{"formula": "intermetallic AuAl", "sg": "P2_1/m, monoclinic", "case": "C at a vacancy of Au near Au on Al's site, replacing one 2e Al atom whose nearest neighbor is Au at 2.59 Å, cell with β = 92°", "xc": "PBEsol + defect scattering theory", "remark": "not checked against measurements; less reliable, as a host atom has left its site; may depend on the cell's size", "orientationally averaged specific residual resistivity (dilute limit) [μΩ cm per at.%]": 41.8}
{"formula": "monoclinic HfO2", "sg": "P2_1/c, monoclinic", "case": "interstitial Cu atom adjacent to Sc substituting for Hf, in the q = 0 charge state", "xc": "r2SCAN", "remark": "such values missed their lab check", "mean O 1s BE shift vs. defect-free bulk in the initial-state approximation (2 atoms 1.8 Å from the defect centre, lower-valued of 2 groups at this distance) [eV]": -0.03, "initial-state ΔEB(O 1s) w.r.t. perfect crystal (one atom at r = 1.8 Å from defect center, higher-valued of 2 site types at this r) [eV]": 0.23, "O 1s XPS binding energy shift from the pristine host (initial-state approximation, one atom 2.3 Å away from the defect center) [eV]": -0.28, "mean O 1s BE shift vs. defect-free bulk in the initial-state approximation (2 atoms 2.9 Å from the defect centre, lower-valued of 2 groups at this distance) [eV]": -0.07, "initial-state ΔEB(O 1s) w.r.t. perfect crystal (one atom at r = 2.9 Å from defect center, higher-valued of 2 site types at this r) [eV]": 0.53, "O 1s XPS binding energy shift from the pristine host (initial-state approximation, one atom 3.0 Å away from the defect center) [eV]": 0.53}
{"formula": "Zr in place of one Co atom 1.9 Å below the ferromagnetic Co(0001) surface", "xc": "rev-vdW-DF2", "height of the zirconium atom over the uppermost atoms of the pristine surface [angstrom]": -1.83, "displacement Δr of Zr from its nominal lattice site [angstrom]": 0.11, "minimum Zr–Co interatomic distance [angstrom]": 2.54, "Zr Bader charge [e]": 1.29, "Δm_tot of the slab [μ_B]": -4.4, "max. host atom displacement [angstrom]": 0.25}
{"formula": "zinc blende GaN with Sr on 12.5% of the cation sites and Zr on 12.5% of the cation sites", "case": "stress-free, one quasi-random Ga36Sr6Zr6N48 cell", "xc": "r2SCAN", "remark": "the same calculation in HSE06 missed its lab check", "theoretical band gap Eg (counting any defect levels) [eV]": 1.30}
{"formula": "Al2SbAs", "sg": "P-4m2, tetragonal", "case": "Si substituting for Sb, alloy with ordered site occupancies", "xc": "r2SCAN+rVV10 with HSE06 band edges", "remark": "spin-orbit coupling matters here, and is left out; may be too deep; only probably shallow; this method missed its lab check", "acceptor ionization energy (0/-1) [eV]": 0.11, "(0/-1) CTL below the CBM [eV]": 1.22}
{"formula": "adsorbed CH3CH(CH3)NH2 on θ-CuAl2(101) with mixed Al/Cu termination", "xc": "detailed balance with unit sticking on rev-vdW-DF2", "remark": "this method missed its lab check on binding energies", "log10 of the desorption rate constant in s⁻¹ at 200 °C": 5.3, "log10 of the desorption rate constant in s⁻¹ at 300 °C": 7.3, "log10 of the desorption rate constant in s⁻¹ at 400 °C": 8.6}
{"formula": "reaction Al(CH3CH(CH2)CH3)3* → Al(CH3CH(CH2)CH3)2* + CH3CH(CH2)CH3* on Al-terminated RuAl(100) precovered with 1.9 (EtCp) per nm²", "case": "in-plane cell area 1.61 nm²", "xc": "harmonic transition-state theory on optB88-vdW//rev-vdW-DF2", "remark": "the same calculation in rev-vdW-DF2 missed its lab check on clean surfaces' barriers; counts from the reactant's rearranged layer; the top may be too high, as its layer is in a higher form than the reactant's; the search may have missed a lower arrangement of the layer; any barrier to entering the layer is left out; may be too fast, as any rise to the separated fragments isn't counted", "log10 of the reactive sticking probability at 300 °C, assuming no blocking by the layer": -2.6}
{"formula": "metathesis reaction ZrF4 + SiH2I2 → ZrF3I + SiH2FI in the gas phase", "xc": "transition-state theory with Eckart tunneling on CCSD(T)//ωB97X-D3(BJ)", "remark": "not checked against measurements; its basis overbinds saddles with such heavy atoms, so the barrier is probably too low", "log10 rate constant (cm3 molecule-1 s-1, 100 °C, high-P limit)": -19.7, "log10 rate constant (cm3 molecule-1 s-1, 200 °C, high-P limit)": -18.6, "log10 rate constant (cm3 molecule-1 s-1, 300 °C, high-P limit)": -17.9, "log10 rate constant (cm3 molecule-1 s-1, 400 °C, high-P limit)": -17.3}
{"formula": "aqueous-phase hydrolysis of the In-As linkage by water in the In(OH)2(H2O)-AsH2 cluster representing InAs", "case": "microsolvated by 3 additional waters, hydrolysis in pure water", "xc": "r2SCAN-D4/SMD//B3LYP-D4", "remark": "this method missed its lab check; the change with temperature is unreliable; the metal has fewer neighbors than in many solids, so may react far more easily than its film; the metal may hold too few waters; ωB97M-V's barriers on metals are below measured ones", "log10(k_Eyring/s⁻¹) per bond at 80 °C in pure water": -1.1}
{"formula": "MgO", "sg": "Fm-3m", "case": "recoiling O atom, bonded to 6 Mg, 184-atom cell at 0 K, kicked along [0.63 1 -0.58], 40° from pointing at a bonded neighbour, on a line that passes 0.9 Å from the Mg atom 3.5 Å ahead", "xc": "r2SCAN molecular dynamics", "maximum displacement of the primary knock-on atom after a recoil of 11.9 eV [angstrom]": 1.54, "maximum displacement of the primary knock-on atom after a recoil of 14.3 eV [angstrom]": 1.73, "maximum displacement of the primary knock-on atom after a recoil of 17.2 eV [angstrom]": 1.92, "maximum displacement of the primary knock-on atom after a recoil of 20.6 eV [angstrom]": 2.11, "maximum displacement of the primary knock-on atom after a recoil of 24.8 eV [angstrom]": 2.31, "maximum displacement of the primary knock-on atom after a recoil of 29.7 eV [angstrom]": 2.46}
{"formula": "excess chlorine atom in a-Ta50N32O18", "case": "in one cell, at the most stable site, with nearby atoms Ta 2.56, Ta 2.58, O 2.78, O 2.90, O 2.91, Ta 3.13 Å away", "xc": "r2SCAN", "remark": "a most stable site has a host atom moved to another place, and a lower one may have been missed; a learned potential made the glass", "Cl Bader charge [e]": -0.65, "Cl partial volume (approx.) [Å^3]": 7.7, "maximum atomic displacement in the host (occurring for O) [angstrom]": 4.06}
{"formula": "Rh(CH2CHCH2)3_ads → Rh(CH2CHCH2)2_ads + CH2CHCH2_ads on the Rh(211) slab (areal density of preadsorbed CH2CHCH2 = 2.2 nm⁻²)", "case": "in-plane cell area 1.78 nm²", "xc": "harmonic transition-state theory on RPBE//rev-vdW-DF2", "remark": "no saddle, as the path falls straight to the products; may be too fast, as any rise to the separated fragments isn't counted; the reactant is unbound in this method, so this means little", "log10 of the rate constant of the forward reaction in s⁻¹ at 200 °C": 10.8, "log10 of the rate constant of the forward reaction in s⁻¹ at 300 °C": 11.2, "log10 of the rate constant of the forward reaction in s⁻¹ at 400 °C": 11.4}